Calculated properties

We ran r2SCAN on Se3 Te3 Th2 (space group Pm) and found that its atomic volume is 33.2 Å³ per atom.
When Pt8Ag14F (space group P2/m) is calculated with r2SCAN, the atomic volume is 16.2 Å³ per atom.
When F8 Mn1 Ti1 (space group C2/m) is calculated with r2SCAN+rVV10, the atomic volume is 11.8 Å³ per atom.
When Hf1 O4 V1 (space group C2/m) is calculated with r2SCAN, the atomic volume is 12.4 Å³ per atom.
We ran r2SCAN on Fe1 Rh2 Sc1 (space group Fm-3m) and found that its atomic volume is 14.8 Å³ per atom.
We ran r2SCAN on C7 Ti3 W4 (space group P63/mmc) and found that its atomic volume is 10.2 Å³ per atom.
When Cs3 Ta1 Te4 (space group Pnma) is calculated with r2SCAN+rVV10, the atomic volume is 45.8 Å³ per atom.
When Bi1 Li1 Se2 (space group R-3m) is calculated with r2SCAN, the atomic volume is 24.3 Å³ per atom.